According to DD-PBE0 on HSE06 geometries, tantalum incorporated on the hafnium sublattice in ordered Hf0.5Zr0.5O2 (space group Pc, No. 7) (polar orthorhombic phase, Hf and Zr in alternate (001) planes, charge -1, spin 1, about C1 symmetry, nucleus: Zr with 7 O at 2.05 to 2.33 Å, 3.36 Å from the atom with the most spin) (remark: hardly checked against measurements for such a metal; the isotropic part lacks core polarization) has a ⁹¹Zr anisotropic hyperfine coupling constant b (A∥ = a + 2b) of -0.49 MHz. According to r2SCAN on HSE06 geometries, a complex of lanthanum incorporated on the zirconium sublattice and gallium incorporated on the zirconium sublattice in monoclinic zirconium(IV) oxide (charge -1, spin 1/2, about C1 symmetry, nucleus: Zr with 7 O at 2.07 to 2.22 Å, 2.18 Å from the atom with the most spin) (remark: this charge is never the stable one; the isotropic part lacks core polarization; in a test radical the isotropic part was over 25% off the all-electron value) has a ⁹¹Zr anisotropic hyperfine coupling constant b (A∥ = a + 2b) of 0.31 MHz. At the DD-PBE0 on HSE06 geometries level, a complex of nitrogen incorporated on the oxygen sublattice and nitrogen incorporated on the oxygen sublattice in zircon (ZrSiO4) (charge +1, spin 1/2, about C1 symmetry, nucleus: Zr with 6 O at 2.06 to 2.42 Å and 2 N at 2.16 to 2.25 Å, 2.16 Å from the atom with the most spin) (remark: a lower, rearranged state exists; the isotropic part lacks core polarization) shows a ⁹¹Zr anisotropic hyperfine coupling constant b (A∥ = a + 2b) of -2.53 MHz.